Within PBEsol on HSE06 geometries, S on C's site next to interstitial C in C [Fd-3m] (charge +1, spin 1/2, about C1 symmetry, nucleus: C with 3 C at 1.33 to 1.47 Å and 1 S at 1.73 Å, part of the defect, 1.33 Å from the atom with the most spin) is found to have an A_iso(¹³C) of -19.7 MHz, a ¹³C anisotropic hyperfine parameter b (A∥ = a + 2b) of -2.58 MHz and a Voronoi atomic spin population ρ of 0.009 electrons.
The Mo(i) defect in 4H-silicon carbide (4H polytype, charge +1, spin 1/2, about C3v symmetry, nucleus: C with 4 Si at 1.83 to 2.06 Å and 1 Mo at 2.19 Å, 2.19 Å from the atom with the most spin, mean of 3 alike) was studied in HSE06, where its A_iso(¹³C) equals 0.30 MHz, its ¹³C anisotropic hyperfine parameter b (A∥ = a + 2b) equals 5.40 MHz, its Voronoi atomic spin population ρ equals 0.062 electrons, its s-projected spin magnetization within the atom's PAW sphere equals 0.001 electrons and its p-orbital spin population in the atom's PAW sphere equals 0.027 electrons.